Simulation summary

We ran ωB97X-D3(BJ) on gaseous SiH3(NSi2H6)⁻ (doublet, anion of: trisilylamine (TSA)) (remark: the ion is at best metastable) and found that its Hirshfeld spin population on the disilylamido ligand is 0.15.